hexagonal ZrB2 (zirconium boride) [No. 191], vacancy-mediated migration of Al, on Zr's site, paired with a vacancy of Zr, rich limits set by the pure elements or spontaneous vacancies, ignoring other compounds | DFT (r2SCAN) (remark: this method missed its lab check; may not be converged with the cell's size; diffusion in real samples may be far faster) | activation energy for diffusion including vacancy formation in the zirconium-rich limit 10.07 eV | activation energy for diffusion including vacancy formation in the boron-rich limit 6.88 eV
hexagonal Ti5Si3 (titanium silicide) [No. 193], vacancy-mediated migration of Pt, on Ti's site, paired with a vacancy of Ti, rich limits set by the pure elements or spontaneous vacancies, ignoring other compounds | RPBE on r²SCAN geometries (remark: the same calculation in r2SCAN missed its lab check; a lower electronic state may exist; diffusion in real samples may be far faster) | activation energy for diffusion including vacancy formation in the titanium-rich limit 4.85 eV | activation energy for diffusion including vacancy formation in the silicon-rich limit 3.65 eV
hexagonal NbN (niobium nitride) [No. 187], vacancy-mediated migration of Mo, on Nb's site, paired with a vacancy of Nb, rich limits set by the pure elements or spontaneous vacancies, ignoring other compounds | PBEsol on r²SCAN geometries (remark: the same calculation in r2SCAN missed its lab check; diffusion in real samples may be far faster) | activation energy for diffusion including vacancy formation in the niobium-rich limit 6.88 eV | activation energy for diffusion including vacancy formation in the nitrogen-rich limit 4.22 eV
tetragonal TiAlN2 (titanium aluminum nitride) [No. 141], vacancy-mediated Sn diffusion on the N sublattice, an ordered alloy | DFT (r2SCAN) (remark: this method missed its lab check; diffusion in real samples may be far faster) | Q with thermal equilibrium vacancies (relative to N2) 6.24 eV
Nb4N3 [I4/mmm], Al migration by the vacancy mechanism, on Nb's site, paired with a vacancy of Nb, rich limits set by the pure elements or spontaneous vacancies, ignoring other compounds | optB86b-vdW on r²SCAN geometries (remark: the same calculation in r2SCAN missed its lab check; diffusion in real samples may be far faster) | activation energy for diffusion including vacancy formation in the niobium-rich limit 5.23 eV | activation energy for diffusion including vacancy formation in the nitrogen-rich limit 3.22 eV
cubic HfN (hafnium nitride) [No. 225], vacancy-mediated migration of Ni, on Hf's site, paired with a vacancy of Hf, rich limits set by the pure elements or spontaneous vacancies, ignoring other compounds | DFT (r2SCAN) (remark: this method missed its lab check; diffusion in real samples may be far faster) | activation energy for diffusion including vacancy formation in the hafnium-rich limit 3.79 eV | activation energy for diffusion including vacancy formation in the nitrogen-rich limit 2.91 eV
cubic TiN (titanium nitride) [No. 225], vacancy-mediated migration of Si, on Ti's site, paired with a vacancy of Ti, rich limits set by the pure elements or spontaneous vacancies, ignoring other compounds | RPBE on r²SCAN geometries (remark: the same calculation in r2SCAN missed its lab check; diffusion in real samples may be far faster) | activation energy for diffusion including vacancy formation in the titanium-rich limit 4.76 eV | activation energy for diffusion including vacancy formation in the nitrogen-rich limit 2.99 eV
cubic intermetallic Al3Sc [No. 221], vacancy-mediated migration of W, on Al's site, paired with a vacancy of Al, rich limits set by the pure elements or spontaneous vacancies, ignoring other compounds | PBEsol on r²SCAN geometries (remark: the same calculation in r2SCAN missed its lab check; diffusion in real samples may be far faster) | activation energy for diffusion including vacancy formation in the aluminum-rich limit 3.63 eV | activation energy for diffusion including vacancy formation in the scandium-rich limit 3.00 eV
hexagonal TaSi2 (tantalum silicide) [No. 180], vacancy-mediated migration of Pt, on Ta's site, paired with a vacancy of Ta, rich limits set by the pure elements or spontaneous vacancies, ignoring other compounds | DFT (r2SCAN) (remark: this method missed its lab check; an upper bound; diffusion in real samples may be far faster) | activation energy for diffusion including vacancy formation in the tantalum-rich limit 8.82 eV | activation energy for diffusion including vacancy formation in the silicon-rich limit 7.44 eV
cubic Cu [No. 225], vacancy-mediated migration of Co, on Cu's site, paired with a vacancy of Cu | DFT (r2SCAN) (remark: this method missed its lab check on differences between solutes) | Ea for diffusion, equilibrium cv 1.98 eV | activation energy of diffusion at a fixed vacancy concentration 0.83 eV
hexagonal Zr [No. 194], vacancy-mediated migration of Co, on Zr's site, paired with a vacancy of Zr | PBEsol on r²SCAN geometries (remark: the same calculation in r2SCAN missed its lab check on differences between solutes; a lower path may be missing) | Ea for diffusion, equilibrium cv 2.76 eV | activation energy of diffusion at a fixed vacancy concentration 0.59 eV
tetragonal Ti2CN [No. 141], vacancy-mediated Ru diffusion on the Ti sublattice, an ordered alloy | DFT (r2SCAN) (remark: this method missed its lab check; diffusion in real samples may be far faster) | diffusion activation energy at the equilibrium vacancy concentration, bulk Ti reference 9.48 eV
cubic intermetallic NiAl [No. 221], vacancy-mediated migration of Au, on Al's site, paired with a vacancy of Al, rich limits set by the pure elements or spontaneous vacancies, ignoring other compounds | RPBE on r²SCAN geometries (remark: the same calculation in r2SCAN missed its lab check; diffusion in real samples may be far faster) | activation energy for diffusion including vacancy formation in the nickel-rich limit 2.73 eV | activation energy for diffusion including vacancy formation in the aluminum-rich limit 3.77 eV
orthorhombic MoN (molybdenum nitride) [No. 62], vacancy-mediated migration of Ti, on Mo's site, paired with a vacancy of Mo, axes b < c < a, rich limits set by the pure elements or spontaneous vacancies, ignoring other compounds | DFT (r2SCAN) (remark: this method missed its lab check; the perfect host can distort, which makes this less sure; diffusion in real samples may be far faster) | activation energy for diffusion including vacancy formation in the molybdenum-rich limit 3.60 eV | activation energy for diffusion including vacancy formation in the nitrogen-rich limit 2.57 eV
MoP [P-6m2], Cu migration by the vacancy mechanism, on Mo's site, paired with a vacancy of Mo, rich limits set by the pure elements or spontaneous vacancies, ignoring other compounds | PBEsol on r²SCAN geometries (remark: the same calculation in r2SCAN missed its lab check; a structure wasn't relaxed in its final electronic state; a saddle isn't fully relaxed; diffusion in real samples may be far faster) | activation energy for diffusion including vacancy formation in the molybdenum-rich limit 6.18 eV | activation energy for diffusion including vacancy formation in the phosphorus-rich limit 4.66 eV
RuTi [Pm-3m], Ti migration by the vacancy mechanism, self-diffusion, rich limits set by the pure elements or spontaneous vacancies, ignoring other compounds | PBEsol on r²SCAN geometries (remark: the same calculation in r2SCAN missed its lab check; diffusion in real samples may be far faster) | activation energy for diffusion including vacancy formation in the ruthenium-rich limit 4.80 eV | activation energy for diffusion including vacancy formation in the titanium-rich limit 6.31 eV
tetragonal Ti2N (titanium nitride) [No. 136], vacancy-mediated migration of Mo, on Ti's site, paired with a vacancy of Ti, rich limits set by the pure elements or spontaneous vacancies, ignoring other compounds | RPBE on r²SCAN geometries (remark: the same calculation in r2SCAN missed its lab check; diffusion in real samples may be far faster) | activation energy for diffusion including vacancy formation in the titanium-rich limit 6.31 eV | activation energy for diffusion including vacancy formation in the nitrogen-rich limit 4.53 eV
RuAl [Pm-3m], Zn migration by the vacancy mechanism, on Al's site, paired with a vacancy of Al, rich limits set by the pure elements or spontaneous vacancies, ignoring other compounds | DFT (r2SCAN) (remark: this method missed its lab check; a structure wasn't relaxed in its final electronic state; an upper bound; the vacancy wasn't relaxed in its final electronic state; diffusion in real samples may be far faster) | activation energy for diffusion including vacancy formation in the ruthenium-rich limit 5.56 eV | activation energy for diffusion including vacancy formation in the aluminum-rich limit 6.98 eV
cubic Rh [No. 225], vacancy-mediated migration of Ni, on Rh's site, paired with a vacancy of Rh | RPBE on r²SCAN geometries (remark: the same calculation in r2SCAN missed its lab check on differences between solutes) | Ea for diffusion, equilibrium cv 3.21 eV | activation energy of diffusion at a fixed vacancy concentration 1.46 eV
hexagonal TaN (tantalum nitride) [No. 189], vacancy-mediated Ta self-diffusion, self-diffusion, rich limits set by the pure elements or spontaneous vacancies, ignoring other compounds | optB86b-vdW on r²SCAN geometries (remark: the same calculation in r2SCAN missed its lab check; diffusion in real samples may be far faster) | activation energy for diffusion including vacancy formation in the tantalum-rich limit 6.24 eV | activation energy for diffusion including vacancy formation in the nitrogen-rich limit 3.56 eV
cubic ZrN (zirconium nitride) [No. 225], vacancy-mediated migration of Al, on N's site, paired with a vacancy of N, rich limits set by the pure elements or spontaneous vacancies, ignoring other compounds | DFT (r2SCAN) (remark: this method missed its lab check; diffusion in real samples may be far faster) | activation energy for diffusion including vacancy formation in the zirconium-rich limit 2.32 eV | activation energy for diffusion including vacancy formation in the nitrogen-rich limit 4.54 eV
trigonal Ta2N (tantalum nitride) [No. 162], vacancy-mediated Ta self-diffusion, self-diffusion, rich limits set by the pure elements or spontaneous vacancies, ignoring other compounds | DFT (r2SCAN) (remark: this method missed its lab check; diffusion in real samples may be far faster) | activation energy for diffusion including vacancy formation in the tantalum-rich limit 6.21 eV | activation energy for diffusion including vacancy formation in the nitrogen-rich limit 4.67 eV
tetragonal Ta4N3 (tantalum nitride) [No. 139], vacancy-mediated Al diffusion on the Ta sublattice, an ordered alloy, rich limits set by the pure elements or spontaneous vacancies, ignoring other compounds | DFT (r2SCAN) (remark: this method missed its lab check; diffusion in real samples may be far faster) | activation energy for diffusion including vacancy formation in the tantalum-rich limit 4.17 eV | activation energy for diffusion including vacancy formation in the nitrogen-rich limit 3.88 eV
WSi2 [I4/mmm], Co migration by the vacancy mechanism, on Si's site, paired with a vacancy of Si, rich limits set by the pure elements or spontaneous vacancies, ignoring other compounds | RPBE on r²SCAN geometries (remark: the same calculation in r2SCAN missed its lab check; may not be converged with the cell's size; the lone guest isn't fully relaxed; diffusion in real samples may be far faster) | activation energy for diffusion including vacancy formation in the tungsten-rich limit 1.76 eV | activation energy for diffusion including vacancy formation in the silicon-rich limit 2.22 eV